Formula & Space group & System & Functional & Substitution energy [eV] \\
\hline
indium cobalt bismuth sulfide (InCo$_{3}$BiS$_{2}$) & R$\bar{3}$m & germanium on the bismuth site (GeBi), 1/4 substitution & PET-OMat-S (machine-learned potential) & -0.33 \\